Calculations on the etch step (*Si)2(*SiH)Si• + CHF3(g) → (*Si)2(*SiH)SiF + CHF2(g) (the dangling bond taking F from CHF3) on Si(100)-(2×1), with one H on each dimer atom (1.18 nm² cell) with r2SCAN+rVV10 (remark: its k-points omit Γ, so the gap may be too wide) yield a bottom of the slab's unoccupied states relative to vacuum at the end of the step, with any evolved gas removed of -3.79 eV.
Calculations on a free-standing (-101) slab of monoclinic (P21/c) HfO$_2$ with 8 cation layers (3 HCl adsorbed on each surface per 35 Å² cell) with r2SCAN+rVV10 (remark: not checked against measurements; some molecules are loosely bound and turn easily; sensitive to the arrangement of H; the k-mesh can miss a band edge) yield a bulk-referenced electron affinity (average of the two surfaces) of 4.24 eV.